Relaxed structures from a DFT study of these cases:
- a Ge vacancy with added 3 H near the interface of pseudomorphic Si0.5Ge0.5 on Si(001)
- a Ge vacancy near the interface of pseudomorphic Si0.5Ge0.5 on Si(001)

They can include metastable forms and reference structures, such as a clean host or a free molecule. Learned potentials proposed many of the starting structures, and made any amorphous part.

A periodic cell (Ge59H3Si180, charge -1), relaxed in r2SCAN:
242
Lattice="12.174 0 0 0 12.174 0 0 0 33.1968" pbc="T T T"
Ge 7.901 0.595 0.701
Si 11.581 1.817 0.686
Si 3.036 3.023 0.739
Si 6.666 4.263 0.68
Ge 10.336 5.47 0.679
Ge 1.825 6.669 0.725
Si 5.458 7.962 0.697
Ge 9.11 9.159 0.71
Ge 0.618 10.31 0.71
Si 4.26 11.571 0.733
Ge 0.016 0.02 2.121
Si 3.646 1.208 2.116
Ge 7.244 2.453 2.118
Ge 10.987 3.627 2.111
Si 2.405 4.816 2.12
Ge 6.065 6.106 2.06
Ge 9.776 7.314 2.139
Si 1.219 8.496 2.131
Si 4.885 9.761 2.102
Si 8.475 10.959 2.131
Si 1.857 0.616 3.518
Si 5.436 1.792 3.522
Ge 9.118 3.042 3.532
Si 0.617 4.258 3.529
Ge 4.221 5.476 3.506
Ge 7.889 6.722 3.532
Si 11.627 7.877 3.524
Ge 3.049 9.148 3.512
Si 6.677 10.358 3.511
Ge 10.309 11.554 3.515
Ge 1.216 2.426 4.947
Ge 4.854 3.62 4.947
Si 0.014 6.064 4.897
Si 3.637 7.306 4.905
Si 7.274 8.556 4.896
Ge 10.984 9.697 4.911
Si 2.46 11.005 4.903
Si 6.079 12.169 4.897
Ge 9.717 1.209 4.996
Ge 8.491 4.872 4.975
Si 7.841 0.616 6.33
Ge 1.836 6.663 6.315
Ge 5.464 7.9 6.294
Ge 9.11 9.075 6.317
Ge 0.641 10.415 6.33
Si 4.267 11.591 6.268
Si 11.567 1.817 6.377
Si 3.028 3.058 6.367
Si 6.675 4.221 6.357
Ge 10.387 5.477 6.359
Ge 3.666 1.209 7.725
Si 7.263 2.419 7.72
Si 10.984 3.622 7.734
Ge 1.186 8.523 7.74
Ge 4.842 9.776 7.702
Ge 8.534 10.972 7.707
Si 0 0.033 7.777
Si 2.446 4.852 7.75
Ge 6.08 6.053 7.759
Si 9.712 7.28 7.768
Si 1.834 0.609 9.13
Si 5.48 1.867 9.14
Ge 9.114 3.04 9.09
Si 4.235 5.444 9.145
Si 7.921 6.671 9.135
Ge 6.692 10.361 9.149
Si 10.363 11.525 9.117
Ge 0.613 4.261 9.167
Ge 11.527 7.882 9.193
Ge 3.023 9.147 9.177
Ge 9.723 1.16 10.502
Si 1.282 2.402 10.52
Si 4.837 3.646 10.533
Si 10.903 9.746 10.547
Si 2.391 10.998 10.531
Ge 6.104 0.063 10.568
Ge 8.605 4.908 10.566
Si 12.114 6.053 10.607
Ge 3.645 7.259 10.58
Ge 7.315 8.49 10.56
Ge 11.613 1.768 11.866
Si 3.043 3.049 11.941
Ge 6.691 4.239 11.92
Si 1.784 6.635 11.937
Ge 0.567 10.381 11.937
Ge 4.207 11.604 11.941
Si 7.935 0.625 11.995
Si 5.486 7.88 11.958
Si 9.124 9.166 11.965
Ge 10.462 5.221 12.13
H 11.142 3.133 12.434
Si 3.625 1.258 13.341
Si 2.451 4.865 13.341
Ge 9.716 7.265 13.284
Ge 1.202 8.483 13.325
Ge 4.878 9.725 13.327
Si 8.549 10.98 13.338
Si 12.131 0.013 13.378
Si 7.293 2.426 13.354
Ge 6.075 6.078 13.4
H 10.133 3.423 14.022
H 11.751 3.893 14.026
Ge 1.808 0.625 14.734
Si 10.335 11.566 14.748
Ge 5.455 1.828 14.759
Si 8.981 3.031 14.848
Si 0.738 4.301 14.827
Si 4.227 5.46 14.773
Si 7.933 6.678 14.758
Ge 11.509 7.944 14.769
Ge 3.05 9.077 14.774
Ge 6.725 10.381 14.755
Si 6.072 0.004 16.182
Ge 9.698 1.202 16.178
Ge 1.24 2.459 16.218
Si 4.856 3.673 16.165
Si 8.483 4.886 16.176
Ge 0.009 6.095 16.191
Si 3.649 7.253 16.181
Ge 7.312 8.491 16.169
Si 10.936 9.783 16.165
Ge 2.43 10.951 16.183
Si 6.67 4.28 17.542
Si 10.316 5.457 17.545
Si 7.87 0.587 17.575
Si 11.544 1.835 17.568
Si 3.089 3.049 17.586
Si 1.842 6.709 17.58
Si 5.451 7.895 17.551
Si 9.146 9.143 17.554
Si 0.569 10.356 17.555
Si 4.276 11.57 17.563
Si 12.159 0.008 18.919
Si 3.667 1.215 18.933
Si 7.285 2.443 18.905
Si 10.935 3.653 18.924
Si 2.439 4.873 18.931
Si 6.07 6.088 18.925
Si 9.74 7.301 18.902
Si 1.207 8.536 18.919
Si 4.86 9.73 18.911
Si 8.503 10.945 18.928
Si 1.82 0.613 20.274
Si 5.481 1.829 20.293
Si 9.11 3.042 20.278
Si 0.599 4.261 20.274
Si 4.254 5.482 20.296
Si 7.909 6.699 20.269
Si 11.559 7.907 20.275
Si 3.032 9.142 20.279
Si 6.682 10.332 20.284
Si 10.333 11.568 20.279
Si 9.724 1.218 21.641
Si 1.208 2.436 21.637
Si 8.511 4.873 21.635
Si 12.168 6.085 21.64
Si 3.641 7.313 21.643
Si 7.296 8.513 21.644
Si 10.946 9.737 21.634
Si 2.426 10.964 21.642
Si 6.084 12.168 21.642
Si 4.864 3.654 21.651
Si 7.906 0.603 23.005
Si 11.555 1.827 22.997
Si 3.032 3.045 23.001
Si 6.691 4.264 23.005
Si 10.339 5.477 22.997
Si 1.817 6.698 23.002
Si 5.469 7.912 23.004
Si 9.123 9.128 23
Si 0.597 10.349 22.997
Si 4.254 11.569 23.001
Si 12.162 0.001 24.359
Si 3.643 1.22 24.361
Si 7.298 2.433 24.361
Si 10.948 3.652 24.36
Si 2.426 4.871 24.361
Si 6.078 6.087 24.366
Si 9.732 7.302 24.361
Si 1.206 8.524 24.36
Si 4.862 9.741 24.36
Si 8.515 10.952 24.364
Si 1.816 0.611 25.718
Si 5.47 1.826 25.72
Si 9.124 3.04 25.723
Si 0.599 4.264 25.721
Si 4.252 5.475 25.723
Si 7.907 6.693 25.724
Si 11.556 7.914 25.724
Si 3.034 9.131 25.717
Si 6.687 10.345 25.722
Si 10.339 11.564 25.724
Si 9.732 1.216 27.087
Si 1.21 2.438 27.08
Si 4.863 3.649 27.083
Si 8.514 4.865 27.084
Si 12.165 6.089 27.085
Si 3.641 7.304 27.078
Si 7.296 8.519 27.083
Si 10.947 9.74 27.086
Si 2.426 10.958 27.076
Si 6.078 12.173 27.079
Si 7.901 0.607 28.442
Si 11.562 1.826 28.443
Si 3.037 3.044 28.442
Si 6.689 4.254 28.446
Si 10.339 5.476 28.445
Si 1.818 6.699 28.444
Si 5.467 7.906 28.436
Si 9.118 9.131 28.446
Si 0.604 10.351 28.439
Si 4.251 11.565 28.438
Si 0.004 0.002 29.804
Si 3.642 1.216 29.801
Si 7.292 2.427 29.81
Si 10.953 3.649 29.806
Si 2.432 4.872 29.803
Si 6.073 6.081 29.801
Si 9.723 7.301 29.804
Si 1.211 8.53 29.802
Si 4.86 9.733 29.791
Si 8.511 10.96 29.806
Si 1.829 0.604 31.175
Si 5.458 1.825 31.171
Si 9.124 3.035 31.163
Si 0.612 4.253 31.162
Si 4.253 5.478 31.174
Si 7.892 6.693 31.163
Si 11.554 7.916 31.151
Si 3.042 9.132 31.162
Si 6.677 10.347 31.157
Si 10.348 11.571 31.154
Si 9.759 1.219 32.525
Si 1.228 2.433 32.539
Si 4.839 3.646 32.542
Si 8.479 4.853 32.511
Si 12.172 6.089 32.494
Si 3.661 7.316 32.527
Si 7.272 8.521 32.518
Si 10.949 9.744 32.503
Si 2.464 10.956 32.535
Si 6.05 12.163 32.52

A periodic cell (Ge59H3Si180, charge -1), relaxed in r2SCAN:
242
Lattice="12.174 0 0 0 12.174 0 0 0 33.1968" pbc="T T T"
Ge 7.909 0.593 0.7
Si 11.589 1.815 0.686
Si 3.044 3.021 0.738
Si 6.674 4.261 0.681
Ge 10.344 5.468 0.679
Ge 1.832 6.667 0.725
Si 5.464 7.96 0.696
Ge 9.118 9.158 0.71
Ge 0.625 10.309 0.708
Si 4.266 11.569 0.733
Ge 0.024 0.019 2.12
Si 3.653 1.206 2.117
Ge 7.252 2.45 2.117
Ge 10.995 3.625 2.11
Si 2.413 4.814 2.12
Ge 6.073 6.105 2.059
Ge 9.784 7.313 2.139
Si 1.225 8.495 2.129
Si 4.891 9.758 2.102
Si 8.483 10.958 2.131
Si 1.863 0.616 3.518
Si 5.445 1.788 3.522
Ge 9.127 3.038 3.531
Si 0.626 4.255 3.529
Ge 4.23 5.472 3.506
Ge 7.896 6.723 3.532
Si 11.634 7.878 3.525
Ge 3.052 9.149 3.511
Si 6.684 10.358 3.51
Ge 10.317 11.555 3.515
Ge 4.863 3.614 4.946
Si 0.021 6.063 4.895
Si 3.639 7.304 4.9
Si 7.283 8.559 4.897
Ge 10.993 9.7 4.911
Si 2.468 11.006 4.905
Si 6.085 12.165 4.898
Ge 9.726 1.209 4.999
Ge 1.222 2.425 4.95
Ge 8.497 4.87 4.971
Si 7.848 0.611 6.329
Ge 1.843 6.655 6.316
Ge 5.463 7.907 6.282
Ge 9.117 9.09 6.321
Ge 0.646 10.43 6.33
Si 4.272 11.595 6.274
Si 11.575 1.814 6.384
Si 3.04 3.05 6.366
Si 6.686 4.213 6.356
Ge 10.394 5.473 6.354
Ge 3.658 1.205 7.74
Si 7.27 2.409 7.721
Si 10.988 3.624 7.736
Ge 6.066 6.054 7.736
Ge 1.21 8.535 7.722
Ge 4.853 9.777 7.702
Ge 8.558 10.988 7.726
Si 0.008 0.036 7.793
Si 2.453 4.838 7.75
Si 9.719 7.281 7.753
Si 5.485 1.86 9.138
Ge 9.136 2.986 9.091
Si 4.241 5.436 9.145
Si 7.9 6.699 9.097
Ge 6.704 10.37 9.148
Si 1.822 0.634 9.161
Ge 0.635 4.208 9.169
Ge 11.536 7.923 9.158
Ge 3.033 9.155 9.179
Si 10.373 11.568 9.153
Si 4.828 3.631 10.532
Ge 8.497 4.878 10.47
Si 0.043 6.091 10.514
Si 10.921 9.76 10.548
Si 2.393 11.002 10.531
Ge 6.117 0.064 10.574
Ge 9.829 1.203 10.6
Si 1.196 2.369 10.608
Ge 3.659 7.259 10.573
Ge 7.319 8.496 10.559
Ge 10.356 5.532 11.849
Si 3.03 3.027 11.929
Ge 6.672 4.216 11.937
Ge 0.578 10.387 11.946
Ge 4.214 11.603 11.941
Si 7.963 0.62 11.981
Si 1.817 6.629 11.953
Si 5.493 7.881 11.957
Si 9.135 9.17 11.959
Ge 11.537 2.065 12.125
H 10.761 4.196 12.493
Si 12.122 0.058 13.308
Si 3.624 1.252 13.345
Si 2.462 4.841 13.339
Ge 1.221 8.484 13.317
Ge 4.885 9.725 13.327
Si 8.564 10.98 13.343
Si 7.304 2.402 13.359
Ge 6.073 6.075 13.396
Ge 9.708 7.313 13.358
H 10.143 3.402 14.022
H 11.751 3.921 14.021
Ge 1.791 0.604 14.71
Si 10.375 11.564 14.724
Ge 5.458 1.819 14.758
Si 8.986 3.029 14.849
Si 0.741 4.309 14.827
Si 4.23 5.452 14.775
Si 7.915 6.657 14.781
Ge 11.556 7.94 14.791
Ge 3.061 9.072 14.777
Ge 6.736 10.377 14.752
Ge 9.714 1.19 16.163
Ge 1.238 2.446 16.195
Si 4.863 3.665 16.165
Si 8.487 4.871 16.192
Ge 0.028 6.088 16.213
Si 3.658 7.247 16.183
Ge 7.318 8.492 16.175
Si 10.945 9.789 16.162
Ge 2.436 10.953 16.176
Si 6.081 12.172 16.181
Si 7.884 0.584 17.565
Si 11.551 1.831 17.561
Si 3.085 3.044 17.573
Si 6.671 4.272 17.551
Si 10.325 5.454 17.553
Si 1.858 6.71 17.594
Si 5.458 7.889 17.554
Si 9.159 9.139 17.553
Si 0.581 10.351 17.554
Si 4.282 11.564 17.559
Si 12.167 0.005 18.915
Si 3.671 1.212 18.925
Si 7.294 2.434 18.905
Si 10.943 3.645 18.925
Si 2.447 4.864 18.931
Si 6.076 6.083 18.93
Si 9.748 7.299 18.906
Si 1.217 8.537 18.925
Si 4.867 9.727 18.911
Si 8.513 10.943 18.923
Si 1.827 0.609 20.271
Si 5.486 1.824 20.288
Si 9.117 3.037 20.278
Si 0.607 4.256 20.275
Si 4.261 5.476 20.299
Si 7.916 6.696 20.271
Si 11.568 7.903 20.277
Si 3.042 9.141 20.283
Si 6.691 10.329 20.281
Si 10.342 11.565 20.277
Si 9.732 1.213 21.641
Si 1.216 2.431 21.636
Si 8.519 4.868 21.636
Si 0.002 6.081 21.64
Si 3.648 7.309 21.644
Si 7.304 8.511 21.644
Si 10.954 9.734 21.634
Si 2.435 10.963 21.642
Si 6.09 12.165 21.639
Si 4.873 3.648 21.651
Si 7.912 0.599 23.003
Si 11.563 1.823 22.996
Si 3.04 3.04 23
Si 6.699 4.259 23.005
Si 10.347 5.473 22.997
Si 1.824 6.694 23.003
Si 5.477 7.908 23.003
Si 9.131 9.125 23
Si 0.605 10.346 22.996
Si 4.262 11.566 23.001
Si 3.652 1.216 24.361
Si 7.306 2.429 24.361
Si 10.956 3.648 24.36
Si 2.434 4.867 24.361
Si 6.086 6.083 24.365
Si 9.74 7.298 24.361
Si 1.213 8.521 24.36
Si 4.869 9.737 24.359
Si 8.522 10.949 24.364
Si 12.17 12.171 24.359
Si 1.824 0.608 25.718
Si 5.479 1.823 25.72
Si 9.132 3.037 25.722
Si 0.607 4.261 25.721
Si 4.26 5.472 25.723
Si 7.915 6.69 25.723
Si 11.563 7.911 25.724
Si 3.042 9.128 25.717
Si 6.694 10.342 25.721
Si 10.347 11.561 25.724
Si 9.74 1.213 27.086
Si 1.218 2.435 27.08
Si 4.872 3.647 27.083
Si 8.522 4.862 27.084
Si -0.001 6.086 27.085
Si 3.648 7.3 27.077
Si 7.303 8.516 27.082
Si 10.954 9.736 27.086
Si 2.434 10.955 27.076
Si 6.086 12.169 27.079
Si 7.909 0.604 28.442
Si 11.57 1.823 28.443
Si 3.045 3.042 28.442
Si 6.697 4.252 28.446
Si 10.347 5.473 28.445
Si 1.826 6.696 28.444
Si 5.475 7.903 28.436
Si 9.126 9.128 28.446
Si 0.612 10.349 28.438
Si 4.259 11.562 28.438
Si 0.012 -0.001 29.803
Si 3.65 1.213 29.8
Si 7.3 2.424 29.81
Si 10.96 3.647 29.806
Si 2.44 4.87 29.803
Si 6.081 6.078 29.801
Si 9.731 7.298 29.803
Si 1.219 8.527 29.801
Si 4.868 9.73 29.79
Si 8.518 10.957 29.806
Si 1.837 0.602 31.175
Si 5.466 1.823 31.171
Si 9.132 3.033 31.162
Si 0.62 4.251 31.162
Si 4.261 5.475 31.174
Si 7.9 6.691 31.164
Si 11.562 7.914 31.151
Si 3.049 9.129 31.162
Si 6.684 10.344 31.157
Si 10.355 11.569 31.154
Si 9.767 1.217 32.525
Si 1.236 2.431 32.538
Si 4.847 3.643 32.542
Si 8.487 4.851 32.511
Si 0.006 6.087 32.494
Si 3.668 7.314 32.527
Si 7.279 8.519 32.518
Si 10.956 9.742 32.502
Si 2.472 10.953 32.534
Si 6.057 12.16 32.52

A periodic cell (Ge59H3Si180, net moment 1 μB), relaxed in r2SCAN:
242
Lattice="12.174 0 0 0 12.174 0 0 0 33.1968" pbc="T T T"
Ge 7.906 0.595 0.703
Si 11.585 1.818 0.689
Si 3.039 3.024 0.741
Si 6.668 4.262 0.679
Ge 10.341 5.472 0.681
Ge 1.829 6.671 0.727
Si 5.46 7.964 0.698
Ge 9.112 9.162 0.713
Ge 0.623 10.312 0.712
Si 4.263 11.572 0.735
Ge 0.021 0.021 2.123
Si 3.647 1.208 2.118
Ge 7.247 2.452 2.116
Ge 10.993 3.629 2.111
Si 2.409 4.818 2.121
Ge 6.067 6.104 2.056
Ge 9.781 7.317 2.14
Si 1.225 8.498 2.133
Si 4.887 9.762 2.103
Si 8.476 10.96 2.135
Si 1.86 0.613 3.523
Si 5.439 1.791 3.518
Ge 9.123 3.042 3.528
Si 0.623 4.257 3.53
Ge 4.224 5.477 3.506
Ge 7.891 6.718 3.525
Si 11.633 7.88 3.524
Ge 3.053 9.15 3.516
Si 6.676 10.359 3.515
Ge 10.314 11.553 3.515
Ge 1.224 2.426 4.95
Ge 4.859 3.618 4.941
Si 0.023 6.067 4.894
Si 3.645 7.308 4.906
Si 7.272 8.548 4.889
Ge 10.991 9.7 4.913
Si 2.463 11.003 4.913
Si 6.068 12.17 4.899
Ge 9.721 1.209 4.992
Ge 8.496 4.872 4.971
Si 7.84 0.611 6.316
Ge 1.844 6.665 6.314
Ge 5.468 7.904 6.299
Ge 9.112 9.057 6.302
Ge 0.642 10.417 6.342
Si 4.26 11.598 6.288
Si 11.573 1.81 6.374
Si 3.041 3.055 6.366
Si 6.679 4.221 6.35
Ge 10.396 5.478 6.351
Si 7.252 2.408 7.704
Si 11.014 3.629 7.722
Si 2.473 4.854 7.739
Ge 1.201 8.521 7.744
Ge 4.841 9.777 7.71
Ge 8.509 10.948 7.676
Si 0.002 0.038 7.79
Ge 3.646 1.216 7.754
Ge 6.085 6.05 7.757
Si 9.724 7.273 7.768
Ge 9.122 3.052 9.041
Si 5.484 1.865 9.148
Si 7.926 6.681 9.128
Si 10.34 11.48 9.071
Si 1.806 0.644 9.181
Ge 0.654 4.245 9.153
Si 4.246 5.45 9.151
Ge 11.529 7.898 9.194
Ge 3.024 9.162 9.189
Ge 6.695 10.355 9.155
Ge 9.626 1.129 10.435
Si 4.836 3.646 10.533
Ge 8.547 4.867 10.538
Si 2.397 11.018 10.541
Ge 6.122 0.062 10.576
Si 1.239 2.433 10.604
Si 0.032 6.058 10.57
Ge 3.661 7.273 10.582
Ge 7.323 8.485 10.57
Si 10.915 9.753 10.562
H 11.289 1.006 10.828
Ge 6.674 4.221 11.945
Ge 0.561 10.455 11.95
Si 7.944 0.593 12.047
Si 3.053 3.069 11.957
Ge 10.441 5.313 11.976
Si 1.814 6.669 11.963
Si 5.495 7.886 11.969
Si 9.145 9.128 11.969
Ge 4.218 11.617 11.955
Ge 11.491 2.183 12.091
Ge 9.738 7.238 13.35
Ge 1.203 8.534 13.327
Ge 4.889 9.734 13.337
Si 12.11 0.131 13.35
Si 3.634 1.274 13.354
Si 7.309 2.422 13.381
Si 2.481 4.89 13.358
Ge 6.085 6.083 13.409
Si 8.581 10.939 13.371
H 11.809 3.88 13.928
H 10.109 3.545 14.021
Ge 1.803 0.64 14.731
Si 10.369 11.587 14.749
Ge 5.462 1.833 14.777
Si 0.748 4.309 14.808
Si 4.246 5.475 14.794
Si 7.927 6.669 14.79
Ge 11.542 7.957 14.791
Ge 3.056 9.093 14.782
Ge 6.732 10.385 14.771
Si 8.992 3.071 14.86
Si 6.082 0.012 16.195
Ge 9.714 1.222 16.171
Ge 1.242 2.471 16.216
Si 4.864 3.682 16.18
Si 8.471 4.891 16.217
Ge 0.01 6.09 16.195
Si 3.654 7.267 16.191
Ge 7.319 8.5 16.186
Si 10.945 9.801 16.174
Ge 2.431 10.968 16.185
Si 7.883 0.608 17.575
Si 11.552 1.847 17.573
Si 3.089 3.063 17.589
Si 6.662 4.287 17.573
Si 10.319 5.467 17.561
Si 1.847 6.709 17.584
Si 5.454 7.905 17.564
Si 9.155 9.157 17.562
Si 0.579 10.363 17.564
Si 4.279 11.581 17.567
Si 12.165 0.018 18.924
Si 3.668 1.226 18.936
Si 7.29 2.45 18.921
Si 10.94 3.662 18.935
Si 2.444 4.881 18.942
Si 6.069 6.101 18.943
Si 9.747 7.315 18.913
Si 1.212 8.539 18.923
Si 4.863 9.743 18.919
Si 8.511 10.963 18.93
Si 1.824 0.621 20.28
Si 5.481 1.836 20.301
Si 9.115 3.051 20.289
Si 0.604 4.269 20.284
Si 4.256 5.492 20.311
Si 7.914 6.711 20.277
Si 11.566 7.916 20.284
Si 3.036 9.148 20.284
Si 6.688 10.347 20.287
Si 10.339 11.579 20.286
Si 6.086 0.003 21.649
Si 9.729 1.226 21.65
Si 1.212 2.443 21.644
Si 8.516 4.883 21.644
Si 12.172 6.094 21.648
Si 7.301 8.527 21.649
Si 10.951 9.747 21.64
Si 2.43 10.971 21.646
Si 4.867 3.661 21.66
Si 3.643 7.323 21.654
Si 7.909 0.611 23.011
Si 11.559 1.835 23.005
Si 3.036 3.051 23.009
Si 6.695 4.272 23.012
Si 10.344 5.485 23.005
Si 1.82 6.706 23.011
Si 5.474 7.922 23.009
Si 9.128 9.137 23.006
Si 0.602 10.357 23.003
Si 4.256 11.574 23.006
Si 12.167 0.008 24.366
Si 3.647 1.225 24.367
Si 7.302 2.441 24.368
Si 10.952 3.66 24.367
Si 2.429 4.878 24.368
Si 6.082 6.095 24.371
Si 9.736 7.31 24.367
Si 1.208 8.532 24.367
Si 4.865 9.748 24.366
Si 8.519 10.96 24.37
Si 1.82 0.617 25.724
Si 5.475 1.832 25.725
Si 9.128 3.047 25.728
Si 0.603 4.27 25.727
Si 4.256 5.482 25.728
Si 7.911 6.7 25.729
Si 11.559 7.921 25.73
Si 3.038 9.137 25.723
Si 6.691 10.351 25.727
Si 10.343 11.571 25.73
Si 6.082 0.005 27.084
Si 9.736 1.222 27.091
Si 1.214 2.444 27.085
Si 4.867 3.655 27.087
Si 8.518 4.871 27.089
Si 12.168 6.095 27.09
Si 3.644 7.309 27.083
Si 7.299 8.525 27.088
Si 10.95 9.746 27.092
Si 2.43 10.964 27.081
Si 7.905 0.612 28.447
Si 11.566 1.831 28.448
Si 3.041 3.049 28.446
Si 6.692 4.259 28.45
Si 10.343 5.481 28.45
Si 1.822 6.704 28.449
Si 5.471 7.91 28.441
Si 0.608 10.356 28.443
Si 4.255 11.569 28.442
Si 9.121 9.136 28.451
Si 0.008 0.007 29.807
Si 3.646 1.22 29.804
Si 7.295 2.431 29.814
Si 10.956 3.654 29.81
Si 2.435 4.877 29.807
Si 6.076 6.084 29.805
Si 9.726 7.306 29.808
Si 1.214 8.534 29.806
Si 4.864 9.737 29.794
Si 8.514 10.964 29.811
Si 1.833 0.608 31.178
Si 5.462 1.827 31.173
Si 9.128 3.038 31.166
Si 0.616 4.256 31.165
Si 4.256 5.48 31.178
Si 7.895 6.696 31.167
Si 11.557 7.92 31.155
Si 3.045 9.135 31.165
Si 6.68 10.35 31.16
Si 10.352 11.574 31.158
Si 9.763 1.221 32.528
Si 1.232 2.436 32.541
Si 4.841 3.646 32.544
Si 8.483 4.855 32.514
Si 0.002 6.092 32.496
Si 3.664 7.319 32.529
Si 7.274 8.524 32.521
Si 10.952 9.747 32.508
Si 2.468 10.959 32.536
Si 6.053 12.165 32.523
